DFT results

Ba3As2 [P-3m1] by r2SCAN+rVV10 => Pugh's ratio B/G 2.22, longitudinal elastic wave velocity (v_l) 3.30 km s⁻¹, shear-wave speed c_s 1.75 km s⁻¹, average speed of sound 1.96 km s⁻¹, Debye temperature T_D 174 K, theoretical minimum κ_L 0.34 W/(m K)
Rh2O3 [Pbca] by DFT-r2SCAN => B_0 258 GPa
MoOBr3 [P2_1/c] by DFT-HSE06 => calculated direct band gap 1.64 eV
Ag2RhF5 [Cmcm] by r2SCAN with spin–orbit coupling => valence-band spin-splitting energy 0.00 meV, k-linear spin-splitting coefficient of the valence band 0.00 eV Å, conduction-band spin splitting 0.00 meV, spin-splitting coefficient α for conduction electrons 0.00 eV Å
Np2PuO6 [Immm] by DFT-r2SCAN => electron effective mass m_n* (density of states) 9.9 m_0, 300 K effective density of conduction-band states N_C 7.8e+20 cm⁻³, splitting between the lowest CB and the next like-spin CB 0.00 eV, hole mass 40 m_0, valence band DOS mass 21 m_0, valence band effective density of states N_v at 300 K 2.4e+21 cm⁻³
GaV2O6 [Cm] by r2SCAN+U shifted to the HSE06 gap => static refractive index n(0) 2.16, ε_∞ 4.68, refractive index at a wavelength of 589 nm 2.24, long-wavelength Δn 0.146, Δn(589 nm) 0.199, lowest photon energy with direct absorption coefficient α_dir ≥ 1 μm⁻¹ 1.93 eV
Ba2Ca3Au4 [P2_1/c] by DFT-r2SCAN => ρλ product along the least favorable axis 37.6 ×10⁻¹⁶ Ω m²
KTlMgF4 [I4mm] by DFT-r2SCAN => energy spacing of the two uppermost valence bands 1.80 eV
La3Ir4Si4 [Immm] by DFT-r2SCAN => N(E_F) 0.50 per eV per atom
NbBeBi [Cmcm] by r2SCAN+rVV10 => ε_2^inter(3 eV) 19, ε_2^inter(5 eV) 8.5
CsPb2NiCl8 [P-1] by DFT-HSE06 => largest absolute integrated magnetization in any Ni atomic sphere 1.22 Bohr magnetons, largest absolute integrated magnetization in any Cl atomic sphere 0.10 Bohr magnetons
LaCu3Al2 [Cmcm] by DFT-r2SCAN => average imaginary part of the interband relative permittivity (800–2500 nm) 37
Ba3AuIn3 [C2/m] by DFT-r2SCAN => number of 5p electrons per barium atom in filled states 6.0, band center ε_5p − E_F of occupied Ba states -14.12 eV, number of 5d electrons per gold atom in filled states 9.7, band center ε_5d − E_F of occupied Au states -4.56 eV, number of 5s electrons per indium atom in filled states 1.5, band center ε_5s − E_F of occupied In states -5.01 eV
Na3Sr2MoO6 [C2/m] by r2SCAN+U => electron effective mass 5.90 m_0
MgCr2V2S8 [Imm2] by DFT-r2SCAN => dE_g/dP -1.0 meV/GPa, calculated bandgap volume deformation potential α_V 0.07 eV, calculated rate of change of the minimum vertical gap with the natural logarithm of volume -0.07 eV, d ln M/d ln V 0.32, bulk modulus of elasticity 66.4 GPa
KCaCrO4 [P21/m] by r2SCAN+U => formation enthalpy -2.39 eV atom⁻¹